First-principles data

Formula; Method; n-type SBH [eV]
Pt3Sn(111) on MgSiN2(100) (β-NaFeO2 structure); r2SCAN+rVV10 with HSE06 band edges; 3.79